First-principles data

At the PBEsol (partly with r2SCAN force constants) + T-matrix and Boltzmann transport level, a lithium dopant on a silicon site (Li_Si) in 4H-SiC (1×10²⁰ cm⁻³ neutral defects on silicon k sites in 4H, 3 unpaired spins each, averaged over crystal directions) (remark: the same calculation in r2SCAN missed its lab check; leaves out scattering by the defect's spin or reorientation; the change in the bonds probably reaches beyond the atoms calculated; from a small supercell, whose images affect the defect strongly) shows a lattice thermal conductivity at 200 K of 289 W/(m K), a lattice thermal conductivity at 400 K of 133 W/(m K) and a lattice thermal conductivity at 600 K of 91.9 W/(m K). At the r2SCAN + T-matrix and Boltzmann transport level, Pd on C's site in C (space group Fd-3m) (charge +1, 1 unpaired electron, no free-carrier scattering, 1e20 defects/cm³) (remark: this method missed its lab check on dopants that give free carriers; leaves out scattering by the defect's spin or reorientation; rough, as its spin state depends on the k-points) shows a lattice thermal conductivity at 200 K of 498 W/(m K), a lattice thermal conductivity at 400 K of 398 W/(m K) and a lattice thermal conductivity at 600 K of 374 W/(m K). According to r2SCAN + T-matrix and Boltzmann transport, a chromium dopant on an aluminum site (Cr_Al) in α-Al2O3 (space group No. 167) (1×10^20 uncharged defects per cm³, each with 3 unpaired electrons, mean over directions) (remark: this method missed its lab check; leaves out scattering by the defect's spin or reorientation) has a lattice thermal conductivity at 200 K of 69.3 W/(m K), a lattice thermal conductivity at 400 K of 25.9 W/(m K) and a lattice thermal conductivity at 600 K of 16.6 W/(m K). At the HSE06 (partly with r2SCAN force constants) + T-matrix and Boltzmann transport level, the O vacancy in zinc indium gallium oxide (ZnInGaO4) (space group No. 160) (ordered structure, O site coordinated by 1 Ga and 3 In, +2 charge state, electron-phonon scattering neglected, defect concentration 1×10²⁰ cm⁻³, directionally averaged) (remark: the same calculation in r2SCAN missed its lab check on dopants that give free carriers; the defect's scattering is probably a little low; the real, disordered material conducts heat much less well; a lower structure may have been missed; this charge state may not be the stable one) shows a lattice thermal conductivity at 200 K of 34.8 W/(m K), a lattice thermal conductivity at 400 K of 15.6 W/(m K) and a lattice thermal conductivity at 600 K of 10.2 W/(m K).